PBEsol on rescaled r²SCAN geometries predicts that (100) cleavage through a layer of substitutional Al on Mo sites in Mo [Im-3m, no. 229] (1 Al per 4 primitive in-plane unit cells (planar density 2.52 × 10¹⁴ cm⁻²), electrically neutral cell, fracture plane between layers initially 1.58 Å apart) (remark: the same calculation in r2SCAN missed its lab check; may be of another magnetic state) has a change in relaxed ideal work of fracture per Al atom (energy at the new surface minus that in the bulk, negative if embrittling) of -1.34 eV and a relaxed (W_sep − W_sep,pure)/W_sep,pure of -7.7 %.
rev-vdW-DF2//r²SCAN+rVV10 predicts that the reaction Hf(CH3COO)4* → Hf vacancy + Hf(CH3COO)4(g) at a top Hf atom (originally bonded to 6 F) on HfF4(100) surface (surface unit cell of 1.52 nm²) (remark: not checked against measurements; a state may be metastable) has a ΔE_des of the etch product of 3.49 eV.